{"compound": "clean m-HfO2(001)", "system": "surface Hf atom (bonded to 5 O, and to As of the adsorbate; 0.9 Å below the adsorbate-free surface's top heavy atom) beside intact adsorbed AsH3, adsorbed at a surface density of 0.95 × 10¹⁴ per cm²", "method": "PBEsol ΔSCF on r2SCAN+rVV10 geometries", "remark": "its lab check passed, but had no case like this; the surface is metastable, as it has a lower form; less sure for a transition metal in a compound", "ΔEB(Hf 4f7/2) relative to the substrate line [eV]": -0.03}